DFT results

Crystal; Symmetry; Case; Method; me* [m₀]
AlGa₄As₅; I-4; (001)-plane biaxial strain: -1.6%; PBEsol; 0.05